We ran r2SCAN+U on BiCoF6 (P-1) and found that its shortest Co–F distance is 1.84 Å and its shortest Bi–F distance is 2.20 Å. When holes in Ag2HgGeSe2S2 (Fmm2) is calculated with HSE06+SOC, the peak τ-scaled power factor σS²/τ at 300 K is 18 ×10¹⁰ W/(m K² s), the peak τ-scaled power factor σS²/τ at 600 K is 43 ×10¹⁰ W/(m K² s) and the peak τ-scaled power factor σS²/τ at 900 K is 62 ×10¹⁰ W/(m K² s). When the 193Ir Mössbauer spectrum of Pt$_3$IrLa$_2$Si$_4$ (P$\bar{4}$m2) is calculated with r²SCAN, the quadrupole splitting ΔE$_Q$ of Ir is -2.69 mm/s, the main component V$_{zz}$ of the EFG tensor at Ir is -17.5 ×10²¹ V/m² and the η$_Q$(Ir) is 0.00. We ran r²SCAN on the 193Ir Mössbauer spectrum of Ir$_2$YLaGe$_4$ (Immm) and found that its quadrupole splitting ΔE$_Q$ of Ir is -2.73 mm/s, its main component V$_{zz}$ of the EFG tensor at Ir is -16.3 ×10²¹ V/m² and its η$_Q$(Ir) is 0.72. When GaIrMg$_3$ (Pmmn) is calculated with r²SCAN, the main component V$_{zz}$ of the EFG tensor at Ir is 10.1 ×10²¹ V/m², the η$_Q$(Ir) is 0.49, the Ir quadrupolar coupling magnitude is 199 MHz and the frequency of the uppermost Ir NQR line is 104 MHz. We ran r²SCAN on keutschite (Cu$_2$AgAsS$_4$) and found that its hole polaron effective mass is 0.42 m₀. We ran r2SCAN+SOC on IrRh$_4$Fe$_5$ (P4/mmm) and found that its iridium orbital moment m$_{orb}$ for S ∥ c is 0.144 μB and its orbital magnetic moment of iridium with spins along [110] is 0.145 μB. We ran r2SCAN with HSE06 band edges on a vacancy on the O sublattice in Ag$_2$SiO$_3$ (P2$_1$2$_1$2$_1$) (lattice site 4a (0.1 0.94 0.96), host decomposition products as atomic reservoirs) (remark: further charges may be stable) and found that its energy of formation for net charge +2 with the electron chemical potential at the VBM is 1.24 eV and its energy of formation for net charge +1 with the electron chemical potential at the VBM is 2.87 eV. When the 197Au Mössbauer spectrum of SrAgAu2Al2 (P-3m1) is calculated with r²SCAN, the quadrupole splitting ΔE$_Q$ of Au is 0.58 mm/s, the main component V$_{zz}$ of the EFG tensor at Au is 5.42 ×10²¹ V/m² and the η$_Q$(Au) is 0.00. When Ir$_2$Rh$_5$Co$_2$ (C2/m) is calculated with r²SCAN, the η$_Q$(Co) is 0.16, the main component V$_{zz}$ of the EFG tensor at Ir is 3.57 ×10²¹ V/m² and the η$_Q$(Ir) is 0.13. We ran r²SCAN on NiSrN (P4/mmm) and found that its bulk modulus B is 94 GPa. We ran HSE06+SOC on MoWS$_4$ (P$\bar{3}$m1) and found that its relaxation-time-normalized electrical conductivity of the undoped crystal parallel to the a axis at 600 K is 2.4e-05 ×10¹⁸ per Ω m s, its intrinsic σ/τ along c at 600 K is 1.5e-06 ×10¹⁸ per Ω m s and its intrinsic σ/τ along c at 900 K is 0.00025 ×10¹⁸ per Ω m s.